* 4H-SiC, Cl-for-C substitution paired with a vanadium-for-Si substitution, 4H polytype, charge +3, spin 1/2, on the quasi-cubic site of C and the quasi-cubic site of Si, about Cs symmetry, nucleus: Si with 4 C at 1.85 to 1.94 Å and 1 V at 2.62 Å, 2.62 Å from the atom with the most spin, mean of 2 alike: HSE06 (remark: the isotropic part lacks core polarization) smallest-magnitude principal value of the ²⁹Si hyperfine tensor -24.1 MHz, middle principal silicon-29 HFC value by magnitude -25.1 MHz, silicon-29 hyperfine interaction along the principal axis of strongest coupling -27.7 MHz
* orthorhombic Si2N2O in Cmc21, orthorhombic, vanadium-for-Si substitution, charge -1, spin 1, about C1 symmetry, nucleus: Si with 1 O at 1.63 Å and 3 N at 1.67 to 1.74 Å, 3.02 Å from the atom with the most spin: HSE06 (remark: the isotropic part lacks core polarization) smallest-magnitude principal value of the ²⁹Si hyperfine tensor -10.6 MHz, middle principal silicon-29 HFC value by magnitude -10.7 MHz, silicon-29 hyperfine interaction along the principal axis of strongest coupling -13.4 MHz